Computed values

Task: estimate the r²SCAN-D4/SMD//B3LYP-D4 with no outer waters result for the aqueous conversion of [Ba(C2H4O7P2)(H2O)6]²⁻ (distorted capped square antiprismatic, singlet, ligand bound by 3 phosphoryl O, protonated at alcohol O) to [Ba(C2H4O7P2)(H2O)5]²⁻ (dodecahedral, singlet, ligand bound by 3 phosphoryl O, protonated at alcohol O) (balanced by liquid water; ligand, in any protonation state: 1-hydroxyethane-1,1-diphosphonate) (remark: not checked against measurements).
Answer: standard Gibbs energy change at 25 °C 13.4 kJ/mol

Q: What does r²SCAN+rVV10 give for the reaction Si-H* + GaEt3 → Si-GaEt2* + C2H6 (ligand exchange on a hydrogen-ended surface) on Si(100)-(2×1), with one H on each dimer atom (1.18 nm² cell) (remark: its k-points omit Γ, so the gap may be too wide)?
A: The lowest unoccupied level of the slab (after the step, with any gaseous product gone, relative to vacuum) is -3.26 eV.